DFT results

| crystal | space group | theory | total magnetic moment per atom [μB/atom] | lab value |
|---|---|---|---|---|
| K2Zn3AcF12 | R-3m | r²SCAN | 0.06 | - |
| Sn₂Ti₆N | P-3m1, No. 164 | r²SCAN | 0.00 | - |
| V₂MnO₆ | P-31m, No. 162 | r2SCAN+U | 0.00 | - |
| PuTe₂Se | Cmcm, No. 63 | r2SCAN+rVV10 | 0.00 | - |
| CrMn₂K₂O₆ | C2, No. 5 | r2SCAN+U | 0.18 | - |
| Pu₂Na₂KO₇ | Cmcm, No. 63 | r²SCAN | 0.42 | - |
| NpFe2Si2 | I4/mmm | r²SCAN | 0.00 | - |
| Ta2MoCr | P4/mmm | r²SCAN | 0.00 | - |
| FeB₄ | P6₃/mmc, No. 194 | r²SCAN | 0.22 | - |
| Ba₂CoSe₂O₆Cl₂ | Pnnm, No. 58 | r2SCAN+U | 0.00 | - |
| RbLiUTe3 | Cmcm | r2SCAN+rVV10 | 0.00 | - |
| BiYbBr₆ | R3, No. 146 | r2SCAN+rVV10 | 0.00 | - |
| GaZnHf | Imma, No. 74 | r²SCAN | 0.00 | - |
| ScMnNa₂Te₄ | P2/m, No. 10 | r2SCAN+rVV10 | 0.50 | - |
| Pd₃Rh₃Sc₂ | Pmmm, No. 47 | r²SCAN | 0.00 | - |
| NpInBa₂S₆ | P2₁/c, No. 14 | r2SCAN+rVV10 | 0.20 | - |
| PuOF2 | C2/c | r²SCAN | 1.00 | - |
| VSnZnF₆ | P-31c, No. 163 | r2SCAN+U | 0.33 | - |
| GdCuPb | P63/mmc | r²SCAN | 0.00 | - |
| Sc4CoAl | F-43m | r²SCAN | 0.05 | - |
| CrMo₄Nb | P4/mmm, No. 123 | r²SCAN | 0.11 | - |
| Fe₇P₆O₂₄ | P-1, No. 2 | r2SCAN+U | 0.00 | - |
| ZnMgScLa | P4mm, No. 99 | r²SCAN | 0.07 | - |
| GaSc₅Ge₂ | I4/mcm, No. 140 | r²SCAN | 0.00 | - |
| V2Ru5Rh | I4/mmm | r²SCAN | 0.00 | - |
| K2TlPuBr6 | P21/c | r2SCAN+U | 0.50 | - |
| PuCrTlO₆ | P-31c, No. 163 | r²SCAN | 0.56 | - |
| BaCo₂P₄O₁₄ | P-1, No. 2 | r2SCAN+U | 0.00 | - |
| Ti3Bi | Pm-3n | r²SCAN | 0.66 | - |
| NpSc₂K₂O₆ | C2/m, No. 12 | r²SCAN | 0.00 | - |
| K₂EuWO₈P | Ibca, No. 73 | r²SCAN | 0.46 | - |
| ε-FeSi | P2₁3, No. 198 | r²SCAN | 0.00 | FeSi (phase not stated): saturation moment per atom = 0.1 μB (5 K, disordered alloy, per Fe atom, magnetisation measurements) |